Simulation summary

Q: What does RPBE give for Al in Fm-3m (in shear on (110) along [1-10], other stresses relaxed) (remark: not checked against measurements; in r2SCAN an instability sets in before the peak)?
A: The critical engineering shear strain at the stress peak is 21 %.

Task: estimate the r²SCAN result for Si in Fd$\bar{3}$m (under (110)[1$\bar{1}$0] shear, all other stress components relaxed) (remark: not checked against measurements).
Answer: critical engineering shear strain at the stress peak 35 %